Computed values

compound  symmetry  system  functional  remark  result
BaNi₂Cu₃  #63  Oᵢ× defect, supercell size: 24 atoms  r2SCAN  -  largest displacement of a host atom 0.224 Å
Ta3NbC  P-1  neutral Ta vacancy (site 1 of 3), 30-atom cell, from the pure elements  r2SCAN  -  E_form 3.50 eV
YNi₂B₂C  #139  (100) face, 7.0 Å thin film  LDA  -  density of states within about 0.2 eV of the Fermi energy 0.502 states/eV per atom
A15 Nb₃Ge  -  -  vdW-DF2  -  density of states within about 0.4 eV of the Fermi energy 1.205 states/eV per atom
Y₃CuAl₃Si₂  #157  Cd_Al defect, site fraction 1/9  r2SCAN  -  energy of substitution 0.46 eV
Mg₃YCu₈  #1  V_Cu× defect (site 3 of 4), supercell size: 36 atoms  r2SCAN  -  average outward movement of the atoms coordinating the defect site 0.005 Å; largest displacement of a host atom 0.103 Å
Hf₃Zr₆N  #36  (110) face, 8.3 Å thin film  HSE03  -  calculated Eg 0.00 eV
SrPtAuSn₂  #129  (100) face, 4.7 Å thin film  TASK  -  work function φ 3.19 eV
CaFeCoC₂  #119  Cd_Ca defect, site fraction 1/5  r²SCAN+SOC  -  energy of substitution 3.05 eV
In₄Se₃S  #1  -  HSE06+D3  doubtful: it relaxed to a cell whose proportions differ from the given one's by over 8%  volume per atom 27.6 Å³/atom
AlB2-type ScB2  P6/mmm  Cl substituting for B, 1 in 16  r2SCAN  -  unit cell dimension a 3.184 Å; cell length c 3.575 Å; mean distance between the dopant and its 3 nearest neighbours 2.254 Å; change in average atomic volume 4.074 %
RhCoZnSn  #216  (110) face, 4.3 Å thin film  HISS  -  net magnetization 0.59 Bohr magnetons per atom
Sr2CaPbS4  P2/m  -  DD-RSH-CAM  -  calculated widest gap in the density of states around EF 3.578 eV; calculated E_LUMO − E_HOMO 3.578 eV
Sb6Se6Te2S  Cm  -  HSE06+D3  -  ρ_calc 5.894 g/cm^3; average nearest-neighbor distance ⟨dNN⟩ 2.783 Å; unit cell dimension a 7.007 Å; lattice parameter b 12.14 Å; cell length c 10.15 Å; β (conventional cell) 103.2 degrees
YAgSeTe  #35  Te_Se× defect, supercell size: 32 atoms  r2SCAN  -  calculated widest gap in the density of states around EF 0.963 eV; calculated E_LUMO − E_HOMO 0.963 eV
MoAlN₂  #156  (11-20) face, 4.5 Å thin film  PBEsol+DMFT  -  largest local d moment surviving at long times in the paramagnet 0.143 Bohr magnetons; largest equal-time local magnetic moment of any d shell 1.679 Bohr magnetons; mass enhancement m*/m 1.110